Compound; Space group; Functional; Result
HoNiAl4; Cmcm, No. 63; r2SCAN; "⟨q_Bader⟩(Ho) 1.39 e; ⟨q_Bader⟩(Ni) -3.73 e; ⟨q_Bader⟩(Al) 0.58 e"
LaGeF; Cmcm, No. 63; r2SCAN; "⟨q_Bader⟩(La) 1.82 e; ⟨q_Bader⟩(Ge) -0.97 e; ⟨q_Bader⟩(F) -0.85 e"
MgRh2Sb; P4/mmm; r2SCAN; "⟨q_Bader⟩(Mg) 1.63 e; ⟨q_Bader⟩(Rh) -0.90 e; ⟨q_Bader⟩(Sb) 0.18 e"
ZnBeSe2; Pmn21; r2SCAN; "⟨q_Bader⟩(Zn) 0.83 e; ⟨q_Bader⟩(Be) 1.64 e; ⟨q_Bader⟩(Se) -1.23 e"
HfCo6Si4; P-6m2, No. 187; r2SCAN; "⟨q_Bader⟩(Hf) 1.81 e; ⟨q_Bader⟩(Co) -0.48 e; ⟨q_Bader⟩(Si) 0.27 e"
Ni3ZnB2; C2/m, No. 12; r2SCAN; "⟨q_Bader⟩(Ni) 0.07 e; ⟨q_Bader⟩(Zn) 0.27 e; ⟨q_Bader⟩(B) -0.24 e"
C13H11CdCl2NO5; P21, No. 4; r2SCAN+rVV10; "⟨q_Bader⟩(N) -1.36 e; ⟨q_Bader⟩(H) 0.30 e; ⟨q_Bader⟩(Cd) 1.27 e; ⟨q_Bader⟩(C) 0.34 e; ⟨q_Bader⟩(O) -1.25 e; ⟨q_Bader⟩(Cl) -0.66 e"
VMoCr2; Fm-3m, No. 225; r2SCAN; "⟨q_Bader⟩(V) 0.65 e; ⟨q_Bader⟩(Mo) -0.51 e; ⟨q_Bader⟩(Cr) -0.07 e"